Calculated properties

With r2SCAN+rVV10, we obtain for the (010) surface of AgInTeSe (Cc) (ending in InTeSe over Ag, from the bulk band edges) an ionization energy of 5.40 eV.
With r2SCAN meta-GGA, we obtain for a neutral missing As atom in SrAg3As2 (C2/m, no. 12) (site 4i at 0.48 0 0.83, As-rich) a defect formation energy of 0.97 eV.
With r2SCAN meta-GGA, we obtain for MnP-type palladium monogermanide (011) (Ge termination above Pd) an outward relaxation of surface Ge atoms relative to the slab center of -0.10 Å.
With HSE06 hybrid DFT, we obtain for CuInSnSe4 (100) (I-4, no. 82) (Se termination above half a layer of Se and CuInSn, from the bulk band edges) an ionization energy of 6.32 eV.